amorphous Al0.46K0.25Si0.16Sr0.13O1.27 / r2SCAN+rVV10 (remark: a learned potential made the glass; this method failed its lab check; its conductivities tend to be low) / κAF(100 K) 0.385 W/(m·K) / κAF(150 K) 0.511 W/(m·K) / κAF(200 K) 0.596 W/(m·K) / κAF(250 K) 0.655 W/(m·K) / κAF(400 K) 0.754 W/(m·K) / κAF(500 K) 0.787 W/(m·K)
amorphous hafnium aluminum lanthanum oxynitride (Hf0.76Al0.18La0.06O1.276N0.403) / r2SCAN+rVV10 (remark: a learned potential made the glass; this method failed its lab check; its conductivities tend to be low) / κAF(600 K) 0.931 W/(m·K)
amorphous silicon-nitrogen-hydrogen (67 at.% Si, 23 at.% N and 10 at.% H, ρ = 2.348 g/cm³) / r2SCAN+rVV10 (remark: a learned potential made the glass; this method failed its lab check; its conductivities tend to be low) / κAF(600 K) 0.815 W/(m·K)
amorphous Al0.66Hf0.24Y0.1O1.62 / r2SCAN+rVV10 (remark: a learned potential made the glass; this method failed its lab check; its conductivities tend to be low) / κAF(600 K) 1.23 W/(m·K)
amorphous hafnium silicon oxynitride (Hf0.5Si0.5O0.8N0.8) / r2SCAN+rVV10 (remark: a learned potential made the glass; this method failed its lab check; its conductivities tend to be low) / κAF(600 K) 0.866 W/(m·K)
amorphous Nb0.47Bi0.24La0.15Zn0.14O1.9 / r2SCAN+rVV10 (remark: a learned potential made the glass; this method failed its lab check; its conductivities tend to be low) / κAF(100 K) 0.371 W/(m·K) / κAF(150 K) 0.493 W/(m·K) / κAF(200 K) 0.580 W/(m·K) / κAF(250 K) 0.642 W/(m·K) / κAF(400 K) 0.745 W/(m·K) / κAF(500 K) 0.777 W/(m·K)
amorphous As0.42Te0.35Ge0.23 / r2SCAN+rVV10 (remark: a learned potential made the glass; this method failed its lab check; its conductivities tend to be low) / κAF(100 K) 0.134 W/(m·K) / κAF(150 K) 0.141 W/(m·K) / κAF(200 K) 0.144 W/(m·K) / κAF(250 K) 0.145 W/(m·K) / κAF(400 K) 0.147 W/(m·K) / κAF(500 K) 0.147 W/(m·K)
amorphous P2O5-Al2O3-Na2O-K2O (molar ratio 40:20:35:5) / r2SCAN+rVV10 (remark: a learned potential made the glass; this method failed its lab check; its conductivities tend to be low) / κAF(600 K) 0.744 W/(m·K)